| Compound | System | Theory | Isotropic ¹⁴N hyperfine coupling a [MHz] | Axial ¹⁴N hyperfine coupling b (A∥ = a + 2b) [MHz] | Quadrupole coupling eQVzz/h of ¹⁴N [MHz] | Net spin on the atom (in its Voronoi cell) [electrons] |
|---|---|---|---|---|---|---|
| AlN | Ir_Al, charge -1, spin 3/2, about C3v symmetry, nucleus: N with 3 Al at 1.84 Å and 1 Ir at 2.10 Å, 2.1 Å from the atom with the most spin | PBEsol on HSE06 geometries | 2.07 | 0.88 | 1.85 | 0.172 |
| GaN | H_i-Mn_Ga complex, charge 0, spin 5/2, about C3v symmetry, nucleus: N with 4 Ga at 1.99 to 2.00 Å and 1 Mn at 2.46 Å, 2.46 Å from the atom with the most spin | PBEsol on HSE06 geometries | 5.99 | 0.53 | 0.43 | 0.083 |